Calculated properties

## orthorhombic AsOF (Pna2$_{1}$), +3% [001] uniaxial strain
HSE06+D3(BJ) results
calculated lowest direct bandgap: 5.554 eV
strain energy per atom: 0.967 meV per atom
uniaxial stress (tension positive): 0.603 GPa

## trigonal V$_{2}$CN (P3m1), at the lattice parameters of Ta$_{2}$CN
DFT (r2SCAN) results
lowest q = 0 optical phonon frequency ν$_{opt}$ (minus sign if imaginary): 125.1 1/cm

## monoclinic ZnGa$_{2}$SeS$_{3}$ (Cm)
hybrid DFT (HSE06) results
mean Se–neighbor distance (3 nearest neighbors): 2.429 Å
mean S–neighbor distance (3 nearest neighbors): 2.318 Å

## tetragonal ZnCdO$_{2}$ (P4/mmm)
DFT (r2SCAN) results
remark: doubtful: the gap is so narrow that the bands may be crossed or inverted
calculated energy gap: 0.0 eV

## half-Heusler TiCoSb (F-43m), +1.6% equibiaxial strain in (001)
DFT (r2SCAN) results
strain energy per atom: 8.211 meV per atom
mean biaxial stress (tension positive): 4.869 GPa

## ScHf2NbO8 (I-4)
DFT-PBEsol results
C13: 84.57 GPa
C33: 311.4 GPa
C44: 22.11 GPa
isotropic Poisson ratio (VRH): 0.393
longitudinal sound velocity v$_{l}$ (polycrystalline): 5.564 km s⁻¹
polycrystalline transverse sound velocity: 2.339 km s⁻¹

## BiSbTe3 (P2/m)
DFT (LDA) results
V/N: 32 A^3/atom

## Ta8Al (I4/mmm), -1% biaxial strain in the (001) plane
PET-OMAD-S (machine-learned potential) results
V/N: 17 A^3/atom

## Nb3Co4Zn (R-3m)
r2SCAN+rVV10 results
density of states N(E) averaged over approximately E$_{F}$ ± 0.2 eV: 0.460 states/eV per atom
DOS spin polarization near E$_{F}$: 88.85 %
largest on-site spin moment: 1.522 μB

## tetragonal Cu$_{2}$VS$_{4}$ (P-42m)
HSE06+D3(BJ) results
lowest q = 0 optical phonon frequency ν$_{opt}$ (minus sign if imaginary): 71.83 1/cm

## tetragonal LaAuInGe$_{2}$ (I-4m2)
DFT-PBEsol results
remark: without LO-TO splitting
highest optical phonon frequency at Γ: 206 1/cm

## orthorhombic CaIrZn (Imma)
PET-OMAD-S (machine-learned potential) results
isotropic shear modulus μ (Hill approximation): 47.98 GPa
E$_{VRH}$: 126.0 GPa
isotropic Poisson ratio (VRH): 0.314
longitudinal sound velocity v$_{l}$ (polycrystalline): 4.325 km s⁻¹
polycrystalline transverse sound velocity: 2.254 km s⁻¹
Debye temperature derived from elastic moduli: 289.5 K